DFT results

[HSE06] SnPbSSe in Cm (remark: doubtful: it includes the strain energy of another functional's geometry): mixing energy relative to Pb₂SSe and Sn₂SSe in the C2/m structure = -2.979 meV per atom